Computed values

optB86b-vdW on r2SCAN geometries predicts that interstitial Cr in Hf in P63/mmc has a μ(Cr) of 0 μB.